Compound & Space group & Case & Theory & Remark & Result & lab value \\
\hline
Mg1 Mo1 Se4 & C2/c, No. 15 & (010)-plane biaxial strain: -1.5% & rVV10 & - & lowest optical phonon at the zone centre (negative if imaginary) -43.13 cm⁻¹ & - \\
ScGaB2N4 & Cmmm & - & PBEsol & - & lowest optical phonon at the zone centre (negative if imaginary) -738.7 cm⁻¹ & - \\
F6 Hg1 K1 Na1 & P312, No. 149 & - & PBEsol & doubtful: differences from other cells or methods may come from unequal k-meshes, smearings or other settings & lowest optical phonon at the zone centre (negative if imaginary) 51.29 cm⁻¹ & - \\
K1 Li1 Nb2 O6 & R3m, No. 160 & - & r²SCAN & - & lowest optical phonon at the zone centre (negative if imaginary) -54.71 cm⁻¹; mean electronic relative permittivity 4.643; long-wavelength refractive index (mean over directions) 2.155; birefringence (extraordinary less ordinary index) -0.122 & - \\
Ga1 N2 S1 Ti4 & P-6m2, No. 187 & - & MACE-MPA-0 (machine-learned potential) & - & lowest optical phonon at the zone centre (negative if imaginary) 104.0 cm⁻¹ & - \\
As1 Ge5 Ta3 & C2, No. 5 & - & PET-MAD-S 1.6 (machine-learned potential) & - & lowest optical phonon at the zone centre (negative if imaginary) 108.2 cm⁻¹ & - \\
Al5 Cu1 Y1 & P4/mmm, No. 123 & - & HSE06 & - & lowest optical phonon at the zone centre (negative if imaginary) 135.2 cm⁻¹ & - \\
Ga4Sb3As & R3m & - & PBEsol & - & lowest optical phonon at the zone centre (negative if imaginary) 37.19 cm⁻¹; mean lattice thermal conductivity at 300 K 17.49 W/(m K); lattice thermal conductivity across the c axis at 300 K 18.25 W/(m K); mean lattice thermal conductivity at 300 K with a single isotope of each element 17.82 W/(m K) & GaAs0.25Sb0.75 (alloy, F-43m): thermal conductivity = 0.058 W/(cm K), or 5.8 W/(m K) (ceramic, 300 K, total, hot pressed) \\
LiSnAs & P3m1 & - & rev-vdW-DF2 & - & lowest optical phonon at the zone centre (negative if imaginary) 157.0 cm⁻¹ & - \\
Pt3 Ru1 & Pm-3m, No. 221 & - & BEEF-vdW & - & lowest optical phonon at the zone centre (negative if imaginary) 119.9 cm⁻¹ & - \\
Al3 B1 Ga1 Sb5 & R3m, No. 160 & - & PBEsol & - & lowest optical phonon at the zone centre (negative if imaginary) 34.74 cm⁻¹ & - \\
TiAgCu & I4mm & on the lattice of ZrAgCu & BEEF-vdW & - & lowest optical phonon at the zone centre (negative if imaginary) 121.9 cm⁻¹ & - \\